{"compound": "NiMn", "space_group": "R-3m", "system": "under biaxial strain of +3% in the (0001) plane", "method": "PBEsol", "density of states within about 0.2 eV of the Fermi level [states/eV per atom]": 1.675, "mean Fermi velocity [10⁵ m/s]": 2.755}
{"compound": "VGe3", "space_group": "Pm-3n", "method": "r2SCAN", "density of states within about 0.2 eV of the Fermi level [states/eV per atom]": 0.462, "largest spin moment on one atom [μB]": 1.803}
{"compound": "SrAg2Zn2", "space_group": "I4/mmm", "method": "revPBE", "remark": "doubtful: it relaxed to a cell whose proportions differ from the given one's by over 8%", "density of states within about 0.2 eV of the Fermi level [states/eV per atom]": 0.468}
{"compound": "WMo2", "space_group": "C2/m", "method": "rev-vdW-DF2", "density of states within about 0.2 eV of the Fermi level [states/eV per atom]": 0.560}
{"compound": "Mo3RuPt2Si3", "space_group": "P3m1", "method": "LAK", "density of states within about 0.2 eV of the Fermi level [states/eV per atom]": 0.277}
{"compound": "TaNbRu6", "space_group": "P4/mmm", "method": "TPSS", "density of states within about 0.2 eV of the Fermi level [states/eV per atom]": 1.148}
{"compound": "ZrReS2Te2", "space_group": "P-6m2", "system": "under an applied pressure of 1 GPa", "method": "rev-vdW-DF2", "density of states within about 0.2 eV of the Fermi level [states/eV per atom]": 0.943}
{"compound": "HfTi2Ni2Si3", "space_group": "Pm", "method": "LDA", "density of states within about 0.2 eV of the Fermi level [states/eV per atom]": 1.009}
{"compound": "HfZrCrN3", "space_group": "Imm2", "method": "r2SCAN", "remark": "doubtful", "density of states within about 0.2 eV of the Fermi level [states/eV per atom]": 0.417}
{"compound": "CaCu5", "space_group": "P6/mmm", "system": "in the unit cell of CaZn5", "method": "PBEsol", "density of states within about 0.2 eV of the Fermi level [states/eV per atom]": 0.432}
{"compound": "L12 TaRh3", "method": "rev-vdW-DF2", "density of states within about 0.2 eV of the Fermi level [states/eV per atom]": 0.540, "mean Fermi velocity [10⁵ m/s]": 5.245}
{"compound": "AlB2-type MoB2", "method": "BLYP", "density of states within about 0.2 eV of the Fermi level [states/eV per atom]": 0.549, "mean Fermi velocity [10⁵ m/s]": 5.870}
{"compound": "TaNb3AsP3", "space_group": "Pmm2", "method": "PBE", "remark": "doubtful", "density of states within about 0.2 eV of the Fermi level [states/eV per atom]": 0.115}
{"compound": "NbTiCSi", "space_group": "P4/mmm", "system": "under an applied pressure of 1.5 GPa", "method": "PBE", "density of states within about 0.2 eV of the Fermi level [states/eV per atom]": 0.445, "mean Fermi velocity [10⁵ m/s]": 4.862}
{"compound": "breithauptite (NiSb)", "space_group": "P63/mmc", "system": "+2% biaxial strain in the (0001) plane, other dimensions held", "method": "r2SCAN", "density of states within about 0.2 eV of the Fermi level [states/eV per atom]": 0.524, "mean Fermi velocity [10⁵ m/s]": 5.988, "energy relative to the unstrained cell [meV/atom]": 11.78, "mean in-plane stress, positive in tension [GPa]": 5.256}
{"compound": "In3Sb", "space_group": "Pmm2", "method": "r2SCAN", "density of states within about 0.2 eV of the Fermi level [states/eV per atom]": 0.376, "mean Fermi velocity [10⁵ m/s]": 8.272}
{"compound": "Sr2HfRuO6", "space_group": "I4/m", "method": "RPBE", "density of states within about 0.2 eV of the Fermi level [states/eV per atom]": 0.289, "spin polarisation near the Fermi level [%]": -99.25, "largest spin moment on one atom [μB]": 1.372}
{"compound": "TiAl", "space_group": "P4/nmm", "system": "-1% [100] uniaxial strain", "method": "r2SCAN", "density of states within about 0.2 eV of the Fermi level [states/eV per atom]": 0.900, "mean Fermi velocity [10⁵ m/s]": 2.612, "energy relative to the unstrained cell [meV/atom]": 1.019, "uniaxial stress, positive in tension [GPa]": -1.677}
{"compound": "Fe2CoPd", "space_group": "P4/mmm", "method": "SCAN", "density of states within about 0.2 eV of the Fermi level [states/eV per atom]": 0.412, "mean Fermi velocity [10⁵ m/s]": 5.169, "spin polarisation near the Fermi level [%]": -40.37, "largest spin moment on one atom [μB]": 3.072}
{"compound": "TaIrCo2", "space_group": "P4/mmm", "method": "PBE", "density of states within about 0.2 eV of the Fermi level [states/eV per atom]": 0.819, "mean Fermi velocity [10⁵ m/s]": 2.990, "shear modulus (Hill average) [GPa]": 153.1, "Young's modulus (Hill average) [GPa]": 386.4, "elastic constant C11 [GPa]": 423.4, "elastic constant C12 [GPa]": 231.0}
{"compound": "WNbO4", "space_group": "Cmmm", "system": "ε = -1.5% along [010], all other strain components zero", "method": "LDA", "density of states within about 0.2 eV of the Fermi level [states/eV per atom]": 0.459, "energy relative to the unstrained cell [meV/atom]": 5.314, "uniaxial stress, positive in tension [GPa]": -10.47}
{"compound": "Nb2S3Se", "system": "sheet, biaxial strain ε∥ = +2.4%", "method": "LDA", "density of states within about 0.2 eV of the Fermi level [states/eV per atom]": 0.834, "energy relative to the unstrained cell [meV/atom]": 14.62, "mean in-plane stress, positive in tension [N/m]": 3.182}
{"compound": "WMoN2", "space_group": "P63/mmc", "method": "rSCAN", "density of states within about 0.2 eV of the Fermi level [states/eV per atom]": 0.334}
{"compound": "MgCd2ZnTe4", "space_group": "Pmmm", "system": "under an applied pressure of 3 GPa", "method": "r2SCAN", "density of states within about 0.2 eV of the Fermi level [states/eV per atom]": 0.266}
{"compound": "Y2MnFeO6", "space_group": "P-6m2", "system": "under an applied pressure of 4 GPa", "method": "PBEsol", "remark": "not the ground state", "density of states within about 0.2 eV of the Fermi level [states/eV per atom]": 0.310, "spin polarisation near the Fermi level [%]": 20.74, "largest spin moment on one atom [μB]": 3.062}
{"compound": "ScCo3C", "space_group": "Pm-3m", "method": "LDA", "remark": "doubtful", "density of states within about 0.2 eV of the Fermi level [states/eV per atom]": 0.304}
{"compound": "Sr2MnFeO6", "space_group": "P4/mmm", "system": "-1.6% biaxial strain in the (100) plane", "method": "PW91", "density of states within about 0.2 eV of the Fermi level [states/eV per atom]": 0.223, "spin polarisation near the Fermi level [%]": 46.96, "largest spin moment on one atom [μB]": 3.046, "energy relative to the unstrained cell [meV/atom]": 6.536, "mean in-plane stress, positive in tension [GPa]": -5.800}
{"compound": "La2FeNiGa4", "space_group": "Amm2", "system": "under biaxial strain of +3.6% in the (001) plane", "method": "PBE", "density of states within about 0.2 eV of the Fermi level [states/eV per atom]": 0.745, "spin polarisation near the Fermi level [%]": -1.21, "largest spin moment on one atom [μB]": 2.140, "energy relative to the unstrained cell [meV/atom]": 20.16, "mean in-plane stress, positive in tension [GPa]": 4.398}
{"compound": "Hf3MoN2", "space_group": "Imm2", "method": "LDA", "density of states within about 0.2 eV of the Fermi level [states/eV per atom]": 0.518}
{"compound": "SbNbBi2Cl2", "space_group": "P3m1", "method": "r2SCAN", "density of states within about 0.2 eV of the Fermi level [states/eV per atom]": 0.522}
{"compound": "Sn3SiGe4", "space_group": "Amm2", "system": "+1.6% uniaxial strain along [001]", "method": "PBE+SOC", "density of states within about 0.2 eV of the Fermi level [states/eV per atom]": 0.093}
{"compound": "InGaPSb", "space_group": "R3m", "method": "PBE", "density of states within about 0.2 eV of the Fermi level [states/eV per atom]": 0.157, "mean Fermi velocity [10⁵ m/s]": 3.610}